We ran LAK on r²SCAN geometries on an O atom (bonded to 3 In and 1 Ga at 1.80 to 2.38 Å) in amorphous phase of InGaZnO₄ (3 K/ps quench) (undefected host, quenched structure no. 3) (remark: such values missed their lab check; a learned potential made the glass) and found that its C_Q (e²qQ/h) of ¹⁷O is -3.07 MHz.